DFT results

N in fcc Cu (at the Σ3 (111)[11̄0] coherent twin STGB) (interstitial, 6.02 solute atoms per nm²) was studied in DFT-r2SCAN, where its shortest N–Cu interatomic distance equals 1.93 Å, its Bader charge of the N solute equals -1.26 e and its additional expansion perpendicular to the boundary plane vs. the clean boundary equals 0.41 Å.